DFT results

a-InGaZnO₄ (low density, 5.53 g/cc), Ga atom (bonded to 4 O at 1.81 to 1.90 Å), no defects, quench #4 / r²SCAN (remark: such values missed their lab check; a learned potential made the glass) / ⁷¹Ga QCC (C_Q): 15.2 MHz / asymmetry parameter η of the electric field gradient tensor: 0.87
Co(CO)₃(NO) adsorbed on silicon (100)-(2×1) terminated with one H per dimer atom, coverage 0.85 × 10¹⁴ cm⁻², molecular state / r2SCAN+rVV10 (remark: at best metastable, as a reacted form is lower in r2SCAN+rVV10) / nearest nonbonded approach of adsorbate Co to surface H: 3.22 Å
gas-phase dissociative ionization e⁻ + Mo(SiMe3)F5 → MoF5 + SiMe3⁺ + 2 e⁻ / r2SCAN-D4//ωB97X-D3(BJ) (remark: not checked against measurements; the neutral has a lower form) / thermochemical threshold at 0 K: 7.82 eV
gas-phase reaction Si(NCO)4 + H2O → Si(NCO)3(OH) + HNCO / PBE0-D3(BJ) (remark: not checked against measurements; the barrier from the reactants' complex may be much higher) / single-step enthalpy barrier at 298 K from separated reactants: 99.0 kJ mol⁻¹ / activation entropy ΔS‡ at 298 K and 1 bar, elementary step, referenced to the isolated reactants: -157 J/(mol K)
chlorine loss from adsorbed CH₃Cl (CH₃Cl* → CH₃* + Cl*) on the Si/Ti-terminated C54-TiSi₂(131) slab with bulk axes a < b < c / r2SCAN+rVV10//rev-vdW-DF2 (remark: the same calculation in rev-vdW-DF2 missed its lab check) / forward activation barrier from the adsorbed reactant: 0.55 eV / apparent activation energy relative to the gas-phase reactant: -0.46 eV
Si vacancy on the Rh/Si-terminated (101) surface of MnP-type RhSi, outermost atoms shifted to the lowest-energy configuration found without enlarging the as-cut cell / RPBE (remark: not checked against measurements) / 300 °C effective formation energy referred to the bulk crystal at stoichiometry: 0.75 eV
Rh (Fm-3m), Rh vacancy at the 1/2⟨110⟩ 60° dislocation, Burgers vector 1/2⟨110⟩, line along ⟨110⟩, glide plane (111), one defect per 8.0 Å of line / PBEsol (remark: the same calculation in r2SCAN missed its lab check in other metals) / segregation energy to the dislocation, sign chosen so that positive means attraction: 0.87 eV
amorphous Al2O3 with 7.2 OH per nm², reaction [C5H7O2]* + MoO2Cl2 → Cl* + [C5H7O2]MoO2Cl* at a full inhibitor layer of acetylacetone (enol) (bound by Hacac + OH* → C5H7O2* + H2O; 3.6 per nm²), 1.11 nm² cell / HSE06-D3(BJ)//r2SCAN+rVV10 (remark: not checked against measurements; from a constrained structure, not a true saddle; one patch of a glass that a learned potential made; the slab has a lower form) / E_TS relative to the separated reactants: 0.81 eV / energy barrier with respect to the adsorbed state: 1.27 eV